First-principles data

r²SCAN+rVV10 run on Ac4GeTe3 (Cmmm), wavelength: 633, thickness: 10 finished: least plasma energy over polarisations = 3.14 eV, ratio of the second-greatest to the greatest of the three principal plasma energies = 0.98, reflectance at 633 nm = 24 %, plasmonic quality −ε1/ε2 at 633 nm = 0.00, lightness L* = 54, redness a* = 5